Computed values

DFT-r2SCAN predicts that tetragonal Au7Cu (I4/mmm) has a volume of 17.1 Å³/atom.

DFT-r2SCAN predicts that RbBiF6 (R-3) has a formation energy of -2.37 eV/atom.

r2SCAN+rVV10 gives triclinic As2Cl6O (P-1) a volume of 25.8 Å³/atom.

PBEsol against the same mixture gives orthorhombic Ti2O3F2 (Cmmm) (compare: mixture) an energy in PBEsol above the mixture of its competing phases of 16 meV per atom.